Simulation summary

interstitial O in a stack of monoclinic ZrO$_2$(010) between TiN(001) electrodes with 5.5 extra O per nm², interface 2, 1.8 Å from the electrode's surface plane, 9.2×10¹³ /cm² by hybrid DFT (HSE06) (remark: one site in one model; the defect moves or rebonds away from this site; includes a wider rearrangement of the stack; not checked against measurements) → defect formation energy at the electrode Fermi level, referenced to O$_2$ molecules -1.60 eV
amorphous indium gallium zinc oxide with an atomic ratio of In:Ga:Zn = 1:4:1, O atom (neighbours Ga at 1.81 Å (which has 3 O), Ga at 2.09 Å (5 O), In at 2.09 Å (5 O); 3.63 Å from the defect) at interstitial H (charge 0; as a hydroxyl; nearest metals Ga at 2.1 Å, Ga at 2.4 Å, Zn at 2.4 Å, Ga at 2.6 Å and Ga at 3.3 Å) by LAK on r2SCAN geometries (remark: a learned potential made the glass; it may ionize in a larger cell; this form is never the stable one in HSE06) → local s spin magnetization inside the PAW sphere 0.006 electrons, l = 1 projected spin population in the atom's PAW augmentation sphere 0.079 electrons
CH$_3$CHOH* → CH$_3$CHO* + H* on Ir(111) by harmonic transition-state theory on optB88-vdW//rev-vdW-DF2 (remark: the same calculation in rev-vdW-DF2 missed its lab check on barriers) → decadic logarithm of the forward rate coefficient in s⁻¹ at 200 °C 7.1, decadic logarithm of the forward rate coefficient in s⁻¹ at 300 °C 8.1, decadic logarithm of the forward rate coefficient in s⁻¹ at 400 °C 8.8, log10 of the reverse rate coefficient in s⁻¹ per surface site at 300 °C, for unit coverages of the reacting species 7.0
BuOH adsorbed on bare TiN(100), molecular adsorption, coverage 0.86 nm⁻² by r2SCAN+rVV10 → slab deformation energy 0.05 eV, adsorbate deformation energy 0.04 eV, interaction energy of adsorbate and substrate frozen in their adsorbed geometries -1.20 eV, change in nonlocal dispersion energy on adsorption -0.44 eV